Calculated properties

r²SCAN predicts that a Ga atom (bonded to 5 O; 3.63 Å from the defect) at an O vacancy holding one H (charge +1; as H on metal; the missing O was bonded to 1 In and 3 Zn; nearest metals Zn at 1.9 Å, Zn at 1.9 Å, Zn at 2.3 Å, In at 2.4 Å and Ga at 3.6 Å) in a-InGaZnO4 (cooling rate 270 K/ps) (remark: such values missed their lab check; a learned potential made the glass) has a ⁷¹Ga QCC (C_Q) of -19.5 MHz and an electric-field-gradient (EFG) asymmetry η of 0.77.